When tetragonal Sr3Ga2O6 (I4/mmm) is calculated with DFT-HSE06, the formation energy is -2.46 eV/atom.
When Hg2ZnSe2S (Cmc21) is calculated with r²SCAN+rVV10, the magnetic moment is 0.00 μB/atom.
When monoclinic Mg2CoNb2O8 (C2/c) is calculated with DFT-HSE06 (remark: without scattering by spins), the lattice thermal conductivity along a at 300 K by the Boltzmann equation in HSE06 is 4.05 W/(m K), the lattice thermal conductivity along b at 300 K by the Boltzmann equation in HSE06 is 4.28 W/(m K), the lattice thermal conductivity along c at 300 K by the Boltzmann equation in HSE06 is 5.65 W/(m K), the mean lattice thermal conductivity with one isotope of each element at 300 K by the Boltzmann equation in HSE06 is 4.67 W/(m K) and the lattice thermal conductivity in its best direction at 300 K by the Boltzmann equation in HSE06 is 5.76 W/(m K).
When corundum-type In2O3 (R-3c) is calculated with r²SCAN+U, the density is 7.23 g/cm³ and the energy above competing phases is 21 meV/atom. Experiment gives it a density of 7.31 g/cm³ (rhombohedral).
When orthorhombic BiInSe (Pnma) is calculated with r²SCAN+rVV10, without spin-orbit coupling, over all directions, the electron effective mass is 0.12 m_e.
We ran r²SCAN0, of the electrons alone, at long wavelengths on monoclinic Zn(IO3)2·H2O (P21/c) and found that its birefringence is 0.080 and its refractive index is 1.719.
We ran a fit to the RPA's screening (on r²SCAN's bands) on monoclinic Ag2CdSiTeS3 (Cm) and found that its inverse range of the screening is 1.25 Å⁻¹.
When orthorhombic HfNiBi (Pmma) is calculated with r²SCAN+rVV10, the magnetic moment is 0.00 μB/atom.
When orthorhombic ordered MgTe0.25Se0.5S0.25 (Pmn21) is calculated with DFT-r2SCAN, the formation energy is -1.40 eV/atom.
We ran DFT-r2SCAN on α-YPS (P-1) and found that its density is 4.37 g/cm³, its energy above competing phases is 7 meV/atom and its cohesive energy is 6.90 eV/atom. In experiments on it, the density is 4.18 g/cm³ (α, theoretical (X-ray) density).
We ran DFT-r2SCAN on a (10-14) slab of trigonal HfCo3Al2 (P-3m1) and found that its surface energy is 2.20 J/m2.
We ran r²SCAN+rVV10 on tetragonal zinc carbodiimide (I-42d) and found that its formation energy is -0.17 eV/atom.